We ran MS1 on GaNa3Te4 (#121) (remark: doubtful: it includes the strain energy of another functional's geometry) and found that its energy of formation is -0.43 eV/atom.

We ran DFT-PBEsol on Br2Cl4CsMnTl (#119) and found that its energy of formation is -1.21 eV/atom.

We ran PET-MAD-S 1.6+D3(BJ) (machine-learned potential) on K2ScTlF6 (R3) and found that its energy of formation is -3.38 eV/atom.

We ran DFT-HSE06 on Bi2FeZr6 (#189) and found that its energy of formation is -0.25 eV/atom.

When BaLi4Sb2 (#166) is calculated with SCAN+rVV10, the energy of formation is -0.88 eV/atom.

We ran BEEF-vdW on MnCr2SnO6 (R3) (remark: doubtful: it includes the strain energy of another functional's geometry) and found that its energy of formation is -1.78 eV/atom.

We ran DFT (LDA) on Pt4W (#87) (remark: doubtful: it includes the strain energy of another functional's geometry) and found that its energy of formation is -0.29 eV/atom.

We ran DFT (LDA) on RuTi6W5 (#71) (remark: doubtful: it includes the strain energy of another functional's geometry) and found that its energy of formation is -0.07 eV/atom.

When AgO4SbZn (#82) is calculated with SCAN (remark: doubtful: it includes the strain energy of another functional's geometry), the energy of formation is -1.10 eV/atom.

We ran DFT-r2SCAN on AlCdMg6 (#123) and found that its energy of formation is -0.03 eV/atom.

We ran SG4 on ordered GeSe0.25Te0.75 (#8) and found that its energy of formation is -0.14 eV/atom.

When B2CaSe4 (#87) is calculated with DFT-PBEsol, the energy of formation is -0.59 eV/atom.

When BaO6Pb2Zr (#99) is calculated with optPBE-vdW, the energy of formation is -2.30 eV/atom.

We ran SevenNet-0 (machine-learned potential) on WCrSi4C6 (P3m1) and found that its energy of formation is -0.02 eV/atom.

We ran GAM on GeSiV2Zr2 (#107) and found that its energy of formation is -0.79 eV/atom.

When GePb3S4 (#31) is calculated with DFT-PBEsol, the energy of formation is -0.46 eV/atom.